Simulation summary

Q: What does DFT (r2SCAN) give for monoclinic MoRhPt₄ in No. 12?
A: The Mo quadrupolar asymmetry parameter ηQ is 0.17.

Task: estimate the DFT (r2SCAN) result for monoclinic MgPtAg in No. 12.
Answer: Ag quadrupolar asymmetry parameter ηQ 0.08

Task: estimate the r²SCAN+rVV10 result for orthorhombic NiFe₂Te₂ in No. 72.
Answer: Ni quadrupolar asymmetry parameter ηQ 0.17

Task: estimate the DFT (r2SCAN) result for monoclinic FePt₃Zn in No. 15.
Answer: Fe quadrupolar asymmetry parameter ηQ 0.01

Q: What does DFT (r2SCAN) give for monoclinic HfPdAu₄ in No. 12?
A: The Hf quadrupolar asymmetry parameter ηQ is 0.02.

Task: estimate the DFT (r2SCAN) result for monoclinic NbAu₈Al₂ in No. 12.
Answer: Nb quadrupolar asymmetry parameter ηQ 0.23

Q: What does DFT (r2SCAN) give for LiMg4PdAu2 in R-3m?
A: The Au quadrupolar asymmetry parameter ηQ is 0.00, the magnitude of the Au quadrupole coupling constant is 16.7 MHz and the maximum gold nuclear quadrupole resonance (NQR) frequency is 8.36 MHz.

Task: estimate the DFT (r2SCAN) result for orthorhombic Ni₂Pt₂Cu in No. 71.
Answer: Ni quadrupolar asymmetry parameter ηQ 0.29, electric field gradient Vzz at Pt 3.75 ×10²¹ V/m² and Pt quadrupolar asymmetry parameter ηQ 0.80

Q: What does DFT (r2SCAN) give for tetragonal Fe₄Pt₅ in No. 139?
A: The Fe quadrupolar asymmetry parameter ηQ is 0.01.

Task: estimate the DFT (r2SCAN) result for tetragonal ScCuAu in No. 107.
Answer: Au quadrupolar asymmetry parameter ηQ 0.00, magnitude of the Au quadrupole coupling constant 237 MHz and maximum gold nuclear quadrupole resonance (NQR) frequency 118 MHz

Q: What does DFT (r2SCAN) give for orthorhombic TaMoIrPt in No. 47?
A: The Ta quadrupolar asymmetry parameter ηQ is 0.63, the electric field gradient Vzz at Mo is 3.53 ×10²¹ V/m² and the Mo quadrupolar asymmetry parameter ηQ is 0.31.

Task: estimate the DFT (r2SCAN) result for La4AsN2 in Cmcm.
Answer: N quadrupolar asymmetry parameter ηQ 0.09

Q: What does DFT (r2SCAN) give for monoclinic AgAu₃Ga in No. 11?
A: The Ag quadrupolar asymmetry parameter ηQ is 0.18.

Q: What does DFT (r2SCAN) give for trigonal Cu₂GaRuO₄ in No. 164?
A: The Ru quadrupolar asymmetry parameter ηQ is 0.06.

Task: estimate the r²SCAN+rVV10 result for orthorhombic Sn₃TeS₂ in No. 71.
Answer: Te quadrupolar asymmetry parameter ηQ 0.10 and S quadrupolar asymmetry parameter ηQ 0.25

Task: estimate the DFT (r2SCAN) result for orthorhombic Y₃Al₂Si₂ in No. 71.
Answer: Al quadrupolar asymmetry parameter ηQ 0.47 and Si quadrupolar asymmetry parameter ηQ 0.42

Task: estimate the DFT (r2SCAN) result for Y3MgZn in Cmcm.
Answer: Mg quadrupolar asymmetry parameter ηQ 0.13, electric field gradient Vzz at Zn 0.15 ×10²¹ V/m² and Zn quadrupolar asymmetry parameter ηQ 0.83

Task: estimate the DFT (r2SCAN) result for Co6Pt12Cu in R-3.
Answer: Co quadrupolar asymmetry parameter ηQ 0.37

Q: What does DFT (r2SCAN) give for tetragonal VPt₂Zn in No. 123?
A: The V quadrupolar asymmetry parameter ηQ is 0.05, the electric field gradient Vzz at Pt is 10.3 ×10²¹ V/m² and the Pt quadrupolar asymmetry parameter ηQ is 0.51.

Q: What does DFT (r2SCAN) give for Zr3Zn3Al in Imm2?
A: The Al quadrupolar asymmetry parameter ηQ is 0.19.

Task: estimate the DFT (r2SCAN) result for orthorhombic LaRhIrAl₅ in No. 44.
Answer: Rh quadrupolar asymmetry parameter ηQ 0.27

Q: What does DFT (r2SCAN) give for monoclinic KAg₂IrF₈ in No. 10?
A: The Ag quadrupolar asymmetry parameter ηQ is 0.02.

Q: What does DFT (r2SCAN) give for orthorhombic VPdPt in No. 63?
A: The V quadrupolar asymmetry parameter ηQ is 0.09.

Q: What does DFT (r2SCAN) give for orthorhombic NbCoNiPt in No. 47?
A: The Co quadrupolar asymmetry parameter ηQ is 0.06.

Q: What does DFT (r2SCAN) give for tetragonal MgMoPt₂ in No. 123?
A: The Pt quadrupolar asymmetry parameter ηQ is 0.00.

Q: What does DFT (r2SCAN) give for hexagonal La₃Mg₃Pt₂Au in No. 189?
A: The La quadrupolar asymmetry parameter ηQ is 0.21.

Q: What does DFT (r2SCAN) give for hexagonal ThPtGa in No. 189?
A: The Th quadrupolar asymmetry parameter ηQ is 0.04.

Q: What does DFT (r2SCAN) give for orthorhombic FeIr₃Zn₂ in No. 65?
A: The Fe quadrupolar asymmetry parameter ηQ is 0.21.

Q: What does DFT (r2SCAN) give for SrPdAu2Ge in Imm2?
A: The Ge quadrupolar asymmetry parameter ηQ is 0.58.

Q: What does DFT (r2SCAN) give for hexagonal HfOsSi in No. 189?
A: The Hf quadrupolar asymmetry parameter ηQ is 0.53, the electric field gradient Vzz at Os is 16.4 ×10²¹ V/m² and the Os quadrupolar asymmetry parameter ηQ is 0.34.

Q: What does DFT (r2SCAN) give for orthorhombic CoRh₂Ir in No. 47?
A: The Co quadrupolar asymmetry parameter ηQ is 0.41.

Q: What does DFT (r2SCAN) give for tetragonal VPdAu₆ in No. 123?
A: The V quadrupolar asymmetry parameter ηQ is 0.29.